| Compound | System | Theory | Remark | Adsorbate-induced vacuum level shift relative to the adsorbate-free surface [eV] |
|---|---|---|---|---|
| pristine (0001) facet of α-phase Al$_{2}$O$_{3}$ | intact adsorbed PCl3, coverage 0.73 per nm² | r²SCAN on r²SCAN+rVV10 geometries | at best metastable, as a reacted form is lower | -0.41 |
| clean wurtzite ZnO(10$\bar{1}$0) | adsorbed product of the step Zr(NMe2)4 → Zr(NMe2)3* + NMe2*, coverage 0.75 per nm² | r²SCAN on r²SCAN+rVV10 geometries | the product may have lower forms | -1.11 |
| clean (111)-oriented Cu$_{2}$O surface | reacted AlMe2(OiPr) (split into C4H10AlO (on Cu and O) and CH3 (on O)), coverage 0.81 per nm² | r²SCAN on r²SCAN+rVV10 geometries | another termination may be more stable; the surface is metastable, as it has a lower form; includes a rearrangement of the slab; other products may be lower | -0.77 |
| β-Si$_{3}$N$_{4}$ (0001) with surface densities of 6.0 nm⁻² for OH and 6.0 nm⁻² for NH | reacted Ta(NtBu)(NEt2)3 (turned into C16H40N4Ta (with H from the slab, with no bond to the surface)), coverage 0.67 per nm² | r²SCAN on r²SCAN+rVV10 geometries | the surface is metastable, as it has a lower form; other products may be lower | -1.41 |
| bare monoclinic ZrO2(-111) | intact adsorbed EtCOOH, coverage 0.75 per nm² | r²SCAN on r²SCAN+rVV10 geometries | at best metastable, as a reacted form is lower; a bond of the surface opens | -0.19 |
| fluorinated monoclinic HfO2(001), with 7.6 bridging F per nm² | intact adsorbed EtSH, coverage 0.95 per nm² | r²SCAN on r²SCAN+rVV10 geometries | one of several forms of this termination; the surface is metastable, as it has a lower form | -0.65 |
| (100) surface of Si$_{0.5}$Ge$_{0.5}$ with each dimer capped by OH at silicon and H at germanium, the groups alternating sides along the row | adsorbed product of the step O-H* + WF6 → O-WF5* + HF, coverage 0.82 per nm² | r²SCAN on r²SCAN+rVV10 geometries | one random arrangement of the alloy; the product may have lower forms | 0.88 |
| amorphous Si2N2O with 1.7 NH2, 3.4 OH and 3.4 NH per nm² | intact adsorbed acetone, coverage 0.85 per nm² | r²SCAN on r²SCAN+rVV10 geometries | one small patch, and a learned potential made the glass; the surface is metastable, as it has a lower form | -0.40 |
| clean (101)-oriented anatase-type TiO$_{2}$ surface | intact adsorbed AlMe3, coverage 0.86 per nm² | r²SCAN on r²SCAN+rVV10 geometries | - | 0.15 |
| clean (110)-oriented InP surface | adsorbed product of the step ZnEt2 → ZnEt* + Et*, coverage 0.68 per nm² | r²SCAN on r²SCAN+rVV10 geometries | the product may have lower forms | -0.32 |
| surface-hydroxylated bixbyite-structured Y$_{2}$O$_{3}$(111) bearing 3.1 bridge-bonded OH per nm² | reacted acetylacetone (enol) (split into C5H7O2 (on Y) and H (on O)), coverage 0.52 per nm² | r²SCAN on r²SCAN+rVV10 geometries | other products may be lower | -0.10 |
| hydroxylated β-Ga2O3(010), with 5.8 terminal OH and 5.8 bridging OH per nm² | adsorbed product of the step O-H* + O-GaEt2* → (O)2GaEt* + C2H6 (earlier: GaEt3 binds at O-H and loses Et as C2H6), coverage 0.73 per nm² | r²SCAN on r²SCAN+rVV10 geometries | the product may have lower forms | 0.16 |